Simulation summary

[transition-state theory with Eckart tunneling on CCSD(T)//ωB97X-D3(BJ)] the gas-phase protolysis WCl5 + N2H4 → W(NH2NH)Cl4 + HCl (remark: the same calculation in ωB97M-V missed its lab check on rates; a lower saddle may exist; a far lower saddle may exist; overstated, as the saddle lies below the reactants; strong spin-orbit coupling is left out; its basis overbinds saddles with such heavy atoms, so the barrier is probably too low): common logarithm of the high-pressure limiting rate coefficient in cm³ molecule⁻¹ s⁻¹ at 100 °C = -11.1, common logarithm of the high-pressure limiting rate coefficient in cm³ molecule⁻¹ s⁻¹ at 200 °C = -12.0, common logarithm of the high-pressure limiting rate coefficient in cm³ molecule⁻¹ s⁻¹ at 300 °C = -12.6, common logarithm of the high-pressure limiting rate coefficient in cm³ molecule⁻¹ s⁻¹ at 400 °C = -13.0
[transition-state theory with Eckart tunneling on ωB97M-V//ωB97X-D3(BJ)] the gas-phase oxidative addition Rh(MeCp) + NH3 → RhH(MeCp)(NH2) (remark: this method missed its lab check on rates; needs a change of spin, so may be far slower; may be far slower at low pressure): log10 of the high-pressure-limit rate constant (cm³ molecule⁻¹ s⁻¹) for the triplet pathway at 100 °C = -16.9, log10 of the high-pressure-limit rate constant (cm³ molecule⁻¹ s⁻¹) for the triplet pathway at 200 °C = -16.2, log10 of the high-pressure-limit rate constant (cm³ molecule⁻¹ s⁻¹) for the triplet pathway at 300 °C = -15.6, log10 of the high-pressure-limit rate constant (cm³ molecule⁻¹ s⁻¹) for the triplet pathway at 400 °C = -15.2
[transition-state theory with Eckart tunneling on r²SCAN-D4//ωB97X-D3(BJ)] gas-phase addition Ta((CH3)3CN)(N(CH3)2)3 + H2 → TaH((CH3)3CNH)(N(CH3)2)3 (remark: not checked against measurements; may be far slower at low pressure): common logarithm of the high-pressure limiting rate coefficient in cm³ molecule⁻¹ s⁻¹ at 100 °C = -25.2, common logarithm of the high-pressure limiting rate coefficient in cm³ molecule⁻¹ s⁻¹ at 200 °C = -22.5, common logarithm of the high-pressure limiting rate coefficient in cm³ molecule⁻¹ s⁻¹ at 300 °C = -20.7, common logarithm of the high-pressure limiting rate coefficient in cm³ molecule⁻¹ s⁻¹ at 400 °C = -19.3
[transition-state theory with Eckart tunneling on PBE0-D3(BJ)//ωB97X-D3(BJ)] the gas-phase silylation MoO2F2 + Si2H6 → MoO2(SiH3)F + SiH3F (remark: not checked against measurements): common logarithm of the high-pressure limiting rate coefficient in cm³ molecule⁻¹ s⁻¹ at 100 °C = -31.8, common logarithm of the high-pressure limiting rate coefficient in cm³ molecule⁻¹ s⁻¹ at 200 °C = -28.1, common logarithm of the high-pressure limiting rate coefficient in cm³ molecule⁻¹ s⁻¹ at 300 °C = -25.7, common logarithm of the high-pressure limiting rate coefficient in cm³ molecule⁻¹ s⁻¹ at 400 °C = -24.0
[transition-state theory with Eckart tunneling on PW6B95-D3(BJ)//ωB97X-D3(BJ)] gas-phase reaction HfI4 + Si(CH3)(OSiH3)3 → Hf(CH3)I3 + SiI(OSiH3)3, second reactant: a molecular model of a methyl; surface modeled: a low-k organosilicate (remark: not checked against measurements; another of the model's groups binds in the highest saddle, which may lie too low): common logarithm of the high-pressure limiting rate coefficient in cm³ molecule⁻¹ s⁻¹ at 100 °C = -33.7, common logarithm of the high-pressure limiting rate coefficient in cm³ molecule⁻¹ s⁻¹ at 200 °C = -30.1, common logarithm of the high-pressure limiting rate coefficient in cm³ molecule⁻¹ s⁻¹ at 300 °C = -27.7, common logarithm of the high-pressure limiting rate coefficient in cm³ molecule⁻¹ s⁻¹ at 400 °C = -25.9
[transition-state theory with Eckart tunneling on PBE0-D3(BJ)//ωB97X-D3(BJ)] gas-phase silylation MoCp(CO)2(NO) + SiH4 → Mo(SiH3)(CO)2(NO) + CpH (remark: not checked against measurements): common logarithm of the high-pressure limiting rate coefficient in cm³ molecule⁻¹ s⁻¹ at 100 °C = -45.0, common logarithm of the high-pressure limiting rate coefficient in cm³ molecule⁻¹ s⁻¹ at 200 °C = -38.3, common logarithm of the high-pressure limiting rate coefficient in cm³ molecule⁻¹ s⁻¹ at 300 °C = -33.9, common logarithm of the high-pressure limiting rate coefficient in cm³ molecule⁻¹ s⁻¹ at 400 °C = -30.8
[transition-state theory with Eckart tunneling on ωB97M-V//ωB97X-D3(BJ)] homogeneous gas reaction of MoCl₄ with N₂O yielding MoOCl₄ and N₂ by transfer of an oxygen atom (remark: this method missed its lab check on rates; spin-contaminated; needs a change of spin, so may be far slower): log10 k (k in cm³ molecule⁻¹ s⁻¹, 100 °C, singlet path, high-pressure limit) = -33.2, log10 k (k in cm³ molecule⁻¹ s⁻¹, 200 °C, singlet path, high-pressure limit) = -29.1, log10 k (k in cm³ molecule⁻¹ s⁻¹, 300 °C, singlet path, high-pressure limit) = -26.4, log10 k (k in cm³ molecule⁻¹ s⁻¹, 400 °C, singlet path, high-pressure limit) = -24.3
[transition-state theory with Eckart tunneling on PBE0-D3(BJ)//ωB97X-D3(BJ)] gas-phase silylation MoH2Cp2 + SiH2Cl2 → MoH(SiHCl2)Cp2 + H2 (remark: not checked against measurements): common logarithm of the high-pressure limiting rate coefficient in cm³ molecule⁻¹ s⁻¹ at 100 °C = -35.4, common logarithm of the high-pressure limiting rate coefficient in cm³ molecule⁻¹ s⁻¹ at 200 °C = -30.8, common logarithm of the high-pressure limiting rate coefficient in cm³ molecule⁻¹ s⁻¹ at 300 °C = -27.8, common logarithm of the high-pressure limiting rate coefficient in cm³ molecule⁻¹ s⁻¹ at 400 °C = -25.6